Within r²SCAN+rVV10, YbGePI in R3m (remark: 4f levels left out) is found to have a harmonic average of the effective mass of holes over crystal directions of 0.533 m₀.
tetragonal LaSi2TaO8 in I-4m2, #119 was studied in r2SCAN (remark: doubtful), where its harmonic average of the effective mass of holes over crystal directions equals 1.256 m₀.
cubic Ba2ZrTiO6 in Fm-3m, #225 (-1% uniaxial strain parallel to [110]) was studied in rev-vdW-DF2, where its harmonic average of the effective mass of holes over crystal directions equals 1.140 m₀.
BaF2 in Pnma (on the lattice of PbF2) was studied in PBE (remark: doubtful), where its harmonic average of the effective mass of holes over crystal directions equals 2.086 m₀.